Computed values

TiTaW2Mo4 (P4/mmm) by optPBE-vdW (remark: doubtful: it includes the strain energy of another functional's geometry) -> energy of formation -0.14 eV/atom
AlIn3P3As (R3m) by SevenNet-0 (machine-learned potential) -> energy of formation -0.30 eV/atom
InHgF5 (Cmcm) by r2SCAN -> energy of formation -2.25 eV/atom
Bi3Ga3Cd3SeS2 (Cm) by SevenNet-0 (machine-learned potential) -> energy of formation -0.29 eV/atom
ZrHfSe2Te2 (P2/m) by rev-vdW-DF2 -> energy of formation -1.13 eV/atom
Si5Ge (P3m1) by LDA -> energy of formation 0.01 eV/atom
Al4MgAs4Se (R3m) by PBEsol -> energy of formation -0.57 eV/atom
Nb2MoCN2 (I4/mmm) by PBEsol -> energy of formation -0.78 eV/atom
MgTeSe4 (P2/c) by LAK (remark: doubtful: it includes the strain energy of another functional's geometry) -> energy of formation -0.24 eV/atom
ScGe2SbSe2S3 (Cm) by optPBE-vdW -> energy of formation -0.74 eV/atom
ZnMg2HgSeTe3 (Amm2) by PET-MAD-S 1.6 (machine-learned potential) -> energy of formation -0.77 eV/atom
AlFe2B2 MAB phase by MACE-MPA-0 (machine-learned potential) -> energy of formation -0.43 eV/atom